DFT results

According to DFT (r2SCAN), the (010) surface of Sc2Se3 (#70) has a valence band maximum below the vacuum level of 5.61 eV. According to r²SCAN+rVV10, the (110) surface of K4HfTe4 (P42/nmc) has a valence band maximum below the vacuum level of 4.42 eV. According to r²SCAN+U, the (0001) surface of TaLiO2 (#194) has a valence band maximum below the vacuum level of 1.60 eV. At the r²SCAN+rVV10 level, the (110) surface of PbSr4As4 (#218) shows a valence band maximum below the vacuum level of 3.31 eV. According to DFT (r2SCAN), the (110) surface of KSr2Si4O10F (P-1) has a valence band maximum below the vacuum level of 4.85 eV. At the DFT (r2SCAN) level, the (0001) surface of Al2Ga4O9 (#165) shows a valence band maximum below the vacuum level of 6.82 eV. According to DFT (r2SCAN), the (112) surface of Al2SbP (#115) has a valence band maximum below the vacuum level of 5.31 eV. According to DFT (r2SCAN), the (111) surface of La3YO6 (Ia-3) has a valence band maximum below the vacuum level of 4.92 eV. At the DFT (r2SCAN) level, the (010) surface of Ra3In2P4O16 (#14) shows a valence band maximum below the vacuum level of 6.09 eV. At the r²SCAN+U+rVV10 level, the (10-10) surface of 2H-GaAgO2 shows a valence band maximum below the vacuum level of 5.61 eV. According to r²SCAN+rVV10, the (010) surface of HfCuTlS3 (#63) has a valence band maximum below the vacuum level of 3.97 eV. At the DFT (r2SCAN) level, the (100) surface of Sr2Ga2O5 (Pbca) shows a valence band maximum below the vacuum level of 5.01 eV. At the DFT (r2SCAN) level, the (001) surface of Al3AgAs2Se2 (#115) shows a valence band maximum below the vacuum level of 5.49 eV. At the DFT (r2SCAN) level, the (11-20) surface of CuPt-ordered GaAlAs2 (R3m) shows a valence band maximum below the vacuum level of 5.39 eV. According to r²SCAN+rVV10, the (001) surface of ScSbS3 (Pnma) has a valence band maximum below the vacuum level of 6.06 eV. According to DFT (r2SCAN), the (0001) surface of Sc6IrO12 (R-3) has a valence band maximum below the vacuum level of 6.31 eV. According to DFT (r2SCAN), the (10-11) surface of Sr3V2O8 (R-3m) has a valence band maximum below the vacuum level of 4.96 eV. At the DFT (r2SCAN) level, the (010) surface of Zn2CdS3 (#9) shows a valence band maximum below the vacuum level of 6.22 eV. At the r²SCAN+U+rVV10 level, the (131) surface of La4PtO8 (Cmmm) shows a valence band maximum below the vacuum level of 5.40 eV. At the DFT (r2SCAN) level, the (010) surface of Ga2InN3 (#36) shows a valence band maximum below the vacuum level of 5.61 eV. At the DFT (r2SCAN) level, the (201) surface of Zn2CaF6 (#62) shows a valence band maximum below the vacuum level of 7.37 eV. At the DFT (r2SCAN) level, the (10-3) surface of Sr3B6O11F2 (#4) shows a valence band maximum below the vacuum level of 5.27 eV. At the r²SCAN+rVV10 level, the (120) surface of Be4ZnTe5 (#82) shows a valence band maximum below the vacuum level of 5.50 eV. At the r²SCAN+U+rVV10 level, the (10-10) surface of 2H delafossite AlAuO2 shows a valence band maximum below the vacuum level of 4.78 eV. According to DFT (r2SCAN), the (102) surface of CuYOSe (#129) has a valence band maximum below the vacuum level of 3.95 eV. At the DFT (r2SCAN) level, the (310) surface of AgZnGaTe3 (C2221) shows a valence band maximum below the vacuum level of 5.30 eV. At the r²SCAN+rVV10 level, the (110) surface of La2Sr2O5 (#64) shows a valence band maximum below the vacuum level of 4.44 eV. At the r²SCAN+D4 level, the (100) surface of orthorhombic BiSbSe3 shows a valence band maximum below the vacuum level of 5.47 eV. At the r²SCAN+rVV10 level, the (102) surface of stannite InZn2CuSe4 shows a valence band maximum below the vacuum level of 5.30 eV. At the r²SCAN+rVV10 level, the (101) surface of paraelectric SbSI shows a valence band maximum below the vacuum level of 6.16 eV. At the DFT (r2SCAN) level, the (010) surface of SnCd2SiN4 (#31) shows a valence band maximum below the vacuum level of 4.70 eV. According to DFT (r2SCAN), the (20-1) surface of B-type Sc2O3 (#12) has a valence band maximum below the vacuum level of 7.25 eV.